DFT results

Sc2ZrTaOs4 (P4/mmm), (113) surface
functional: DFT-r2SCAN
E_vac − E_F: 4.02 eV

Sc8SbO32As7 (I-42m)
functional: DFT-r2SCAN
D_calc: 4.48 g/cm³
ΔE vs. competing phases: 37 meV atom⁻¹
cohesive energy (E_coh): 5.48 eV/atom